anatase TiO2, Gd_Ti by DD-RSH-CAM → distance from the Gd atom to its nearest neighbour, O (charge +2) 2.12 Å, displacement of the Gd atom from the lattice site (charge +2) 0.13 Å, distance from the Gd atom to its nearest neighbour, O (charge +1) 2.16 Å, displacement of the Gd atom from the lattice site (charge +1) 0.16 Å